Calculated properties

Formula, Symmetry, System, Functional, Remark, Result
HCHO(ad) → CH2(ad) + O(ad) on β-Mo2N(001) (Mo/N-terminated), -, -, rev-vdW-DF2, this method missed its lab check, "intrinsic activation energy of the surface step, from the adsorbed reactant 1.04 eV; transition-state energy referenced to the vapour-phase reactant -1.28 eV"
amorphous ternary oxide containing indium and gallium in a mole ratio of 1 to 5, -, "O atom (bonded to 3 Ga at 1.89 to 1.91 Å) (the lower in coupling of 2 such), defect-free, quenched sample 1", HSE06 on r²SCAN geometries, such values missed their lab check; a learned potential made the glass, ¹⁷O QCC (C_Q) 4.68 MHz
"initially bare RuAl(110), after adsorbing 1.0 O per nm²", -, 1.00 nm² cell, r²SCAN+rVV10, r2SCAN+rVV10's magnetism here may be an artefact, "mean net atomic charge (Bader) before modification, surface Ru that gains 1 added O neighbors -1.83 e; ⟨q_Bader⟩ after modification, surface Ru coordinated by 1 added O -1.19 e; dbb(Ru–Al), mean over intact back bonds, before modification, surface Ru bonded to 1 added O 2.577 Å; mean Ru–Al back-bond length after modification, intact back bonds of surface Ru bonded to 1 added O 2.632 Å"
β-silicon nitride, -, "Mg_{Si}-Va_{N} complex, on the N site with 3 Si neighbours at a mean 1.73 Å, net spin 0 μB at charge -1 and 1 μB at charge -2", DD-r²SCAN + one-dimensional multiphonon theory with HSE06 coupling, "from an extrapolated curve; such values missed their lab check badly, and real capture can be far faster", "direct multiphonon electron capture cross-section at 300 K, charge state -1 8.6e-21 cm²"
WN (tungsten mononitride), "Pm-3m, cubic", hydrogen trapped by the nitrogen vacancy, DFT-r2SCAN, not checked against measurements, log10 of the vacancy-to-host-atom ratio at which half of the hydrogen is trapped at 100 °C -15.8; log10 of the vacancy-to-host-atom ratio at which half of the hydrogen is trapped at 400 °C -9.1; log10 of the vacancy-to-host-atom ratio at which half of the hydrogen is trapped at 800 °C -5.9
gas-phase reaction SeCl2 + NH3 → SeCl(NH2) + HCl, -, -, ωB97M(2)//PBE0-D3(BJ), not checked against measurements, "molar enthalpy of reaction, Δ_rH_m, at 298 K -1.6 kJ mol⁻¹"
the gas-phase dissociative electron attachment e⁻ + AsH2(OEt) → AsH2 + OEt⁻, -, -, CCSD(T)//ωB97X-D3(BJ), not checked against measurements, thermodynamic energy threshold E_thr at 0 K 1.22 eV
gadolinium- and cerium-doped Pca2_1 Hf0.5Zr0.5O2 with the two dopants on 6.25% and 3.12% of the cation sites respectively and 1.56% of the O sites vacant for charge compensation, -, "stress-free, one quasi-random Zr15Hf14Gd2CeO63 cell", r²SCAN+rVV10, -, mass density 8.093 g/cc; effective polar vibrational mode frequency 296 1/cm